DFT results

With PET-OMat-S (machine-learned potential), we obtain for N3TaW2 (P-62m, #189) a lowest optical phonon at the zone centre (negative if imaginary) of 142.6 cm⁻¹.
With DFT-PBEsol, we obtain for Ga5InP6 (Cm, #8) a lowest optical phonon at the zone centre (negative if imaginary) of 70.76 cm⁻¹.
With PET-OMat-S (machine-learned potential), we obtain for C3NbTa2 (P-3m1, #164) a lowest optical phonon at the zone centre (negative if imaginary) of 85.71 cm⁻¹.
Calculations on Pd2Se3Te (P2_1, #4) with MACE-MPA-0 (machine-learned potential) yield a lowest optical phonon at the zone centre (negative if imaginary) of 54.50 cm⁻¹.
With DFT-PBEsol, we obtain for AgAl2Cu (P-6m2, #187) a lowest optical phonon at the zone centre (negative if imaginary) of 73.08 cm⁻¹.
With DFT-PBE, we obtain for MgSiO3 (C2/m) a lowest optical phonon at the zone centre (negative if imaginary) of 163.6 cm⁻¹.
With DFT-PBE, we obtain for HfZrCN (Pmn21) a lowest optical phonon at the zone centre (negative if imaginary) of 115.6 cm⁻¹.
With DFT-PBEsol, we obtain for CrO4Pb (Cmmm, #65) a lowest optical phonon at the zone centre (negative if imaginary) of 72.72 cm⁻¹.
Calculations on Al3CuNi2 (Cmmm, #65) with EAM (force field) yield a lowest optical phonon at the zone centre (negative if imaginary) of -47.60 cm⁻¹.
Calculations on Ir2Pd3 (Immm) with PET-OMat-S (machine-learned potential) yield a lowest optical phonon at the zone centre (negative if imaginary) of 87.22 cm⁻¹.
With PBE+D3(BJ), we obtain for MoTe4W (Cm, #8) a lowest optical phonon at the zone centre (negative if imaginary) of 72.47 cm⁻¹.
With SevenNet-l3i5 (machine-learned potential), we obtain for AuCoMoTi (P4mm, #99) a lowest optical phonon at the zone centre (negative if imaginary) of 95.31 cm⁻¹.
With PET-OMAD-S+D3(BJ) (machine-learned potential), we obtain for Mo5Se7Te3 (Cm, #8) a lowest optical phonon at the zone centre (negative if imaginary) of 51.60 cm⁻¹.
Calculations on HgS2Zn (P3m1, #156) with PET-OMat-S (machine-learned potential) yield a lowest optical phonon at the zone centre (negative if imaginary) of 44.19 cm⁻¹.
With MACE-MPA-0 (machine-learned potential), we obtain for Al3CuNi (P3m1, #156) a lowest optical phonon at the zone centre (negative if imaginary) of 154.6 cm⁻¹.
With AM05, we obtain for GaIn2Sb3 (P3m1, #156) a lowest optical phonon at the zone centre (negative if imaginary) of 32.97 cm⁻¹.
Calculations on GaInLi3 (R3m, #160) with PET-OMAD-S (machine-learned potential) yield a lowest optical phonon at the zone centre (negative if imaginary) of 116.0 cm⁻¹.
With SevenNet-0 (machine-learned potential), we obtain for GeSi3W2 (Amm2, #38) a lowest optical phonon at the zone centre (negative if imaginary) of 66.56 cm⁻¹.
With DFT-PBE, we obtain for MoN2Zr (P-6m2, #187) a lowest optical phonon at the zone centre (negative if imaginary) of 120.5 cm⁻¹.
With rigid-ion Morse (force field), we obtain for Mg4O5Zn (I4/mmm, #139) a lowest optical phonon at the zone centre (negative if imaginary) of 127.5 cm⁻¹.
Calculations on Al2CoCu (P4/mmm, #123) with PET-OMat-S (machine-learned potential) yield a lowest optical phonon at the zone centre (negative if imaginary) of 148.7 cm⁻¹.
Calculations on Ga5Mo2 (P4/mbm, #127) with PET-OMat-S (machine-learned potential) yield a lowest optical phonon at the zone centre (negative if imaginary) of 24.71 cm⁻¹.
Calculations on O4SiSn (C222_1, #20) with MACE-MPA-0+D3(BJ) (machine-learned potential) yield a lowest optical phonon at the zone centre (negative if imaginary) of 66.63 cm⁻¹.
With PET-OMat-S (machine-learned potential), we obtain for Co2FeZn (P4/mmm, #123) a lowest optical phonon at the zone centre (negative if imaginary) of 179.1 cm⁻¹.
With MACE-MPA-0+D3(BJ) (machine-learned potential), we obtain for Mo2S3Se3W (Cm, #8) a lowest optical phonon at the zone centre (negative if imaginary) of 92.03 cm⁻¹.
With DFT-PBEsol, we obtain for AgCo (P-6m2, #187) a lowest optical phonon at the zone centre (negative if imaginary) of 99.66 cm⁻¹.
With Stillinger-Weber (force field), we obtain for HgZnSeTe (R3m) a lowest optical phonon at the zone centre (negative if imaginary) of 57.66 cm⁻¹.
With DFT-PBE, we obtain for Mg2Sn2As3 (R3m) a lowest optical phonon at the zone centre (negative if imaginary) of 28.20 cm⁻¹.
With DFT-PBE, we obtain for Co2FePd (P4mm, #99) a lowest optical phonon at the zone centre (negative if imaginary) of 108.2 cm⁻¹.
Calculations on AuCuSn2 (P-3m1) with SevenNet-0 (machine-learned potential) yield a lowest optical phonon at the zone centre (negative if imaginary) of 56.97 cm⁻¹.
With PBE+D3(BJ), we obtain for Cu2STe (P4mm, #99) a lowest optical phonon at the zone centre (negative if imaginary) of 107.2 cm⁻¹.
With PET-OMAD-S (machine-learned potential), we obtain for K5Ca2Bi3 (I4/mmm) a lowest optical phonon at the zone centre (negative if imaginary) of 31.29 cm⁻¹.